{"formula": "Fe5Co5PtNi", "sg": "Imm2", "case": "+0.5% equibiaxial strain in (001)", "xc": "EAM (force field)", "mean atomic volume [Å3/atom]": 11.4}
{"formula": "Ta5Mn4Ir", "sg": "P4/mmm", "case": "ε_[110] = +2.4%, uniaxial", "xc": "PBEsol", "mean atomic volume [Å3/atom]": 14.4}